DFT results

Fe3CoMn2 in C2/m, +1.6% biaxial strain in the (001) plane / HSE06 / theoretical band gap: 0.0 eV
C8H10N2 in P21/c, at 8 GPa / TASK / theoretical band gap: 6.3 eV
Y-Zn-Sn compound YZnSn2 in P4/nmm, +1.2% uniaxial strain along [100] / vdW-DF2 / theoretical band gap: 0.0 eV
Nb8V in I4/mmm, -2.4% uniaxial strain along [001] / r²SCAN / theoretical band gap: 0.0 eV